Computed values

1. CCHCHCHCCHCH2CO adsorbed on Rh(211): rev-vdW-DF2 minimum bond length from adsorbed-species carbon to surface rhodium 1.97 Å, minimum bond length from adsorbed-species oxygen to surface rhodium 2.15 Å, longest carbon-carbon bond length in the adsorbate 1.53 Å, r(C–O) within the adsorbate 1.28 Å